At the r2SCAN level, orthorhombic Y$_{2}$Al$_{3}$Sn$_{4}$ (space group Cmce, No. 64) shows a mean atoms-in-molecules (AIM) charge on Y of 1.59 e, a mean atoms-in-molecules (AIM) charge on Al of 0.85 e and a mean atoms-in-molecules (AIM) charge on Sn of -1.43 e.
According to r2SCAN, orthorhombic Sr$_{2}$Au$_{3}$Ga (space group Fmmm, No. 69) has a mean atoms-in-molecules (AIM) charge on Sr of 1.44 e, a mean atoms-in-molecules (AIM) charge on Au of -0.97 e and a mean atoms-in-molecules (AIM) charge on Ga of 0.02 e.
At the r2SCAN+rVV10 level, orthorhombic SrAg$_{2}$AlSe$_{4}$ (space group I222, No. 23) shows a mean atoms-in-molecules (AIM) charge on Ag of 0.34 e, a mean atoms-in-molecules (AIM) charge on Sr of 1.55 e, a mean atoms-in-molecules (AIM) charge on Al of 2.23 e and a mean atoms-in-molecules (AIM) charge on Se of -1.11 e.
According to r2SCAN, orthorhombic RhSbSe (space group Pmn2$_{1}$, No. 31) has a mean atoms-in-molecules (AIM) charge on Rh of -0.19 e, a mean atoms-in-molecules (AIM) charge on Sb of 0.65 e and a mean atoms-in-molecules (AIM) charge on Se of -0.46 e.